Computed values

Crystal, Space group, Case, Theory, Remark, E_vac − E_F [eV]
intermetallic NiCu5(11-20) slab, #164, slab thickness = 6.3 Å, HSE12s, doubtful, 4.2